First-principles data

1. exchange reaction ScCl3(g) + SiF4(g) → ScCl2F(g) + SiClF3(g): ωB97X-D3(BJ) first reactant's reacting Sc–Cl bond length 2.27 Å, first-reactant Mayer bond order for the Sc–Cl bond that undergoes reaction 1.09, Sc Hirshfeld charge (first reactant) 0.70 e, length of the silicon–fluorine bond that reacts in the second reactant 1.57 Å, Si–F Mayer bond order in the second reactant (reacting bond) 1.20, q_Hirshfeld(Si) in reactant 2 0.69 e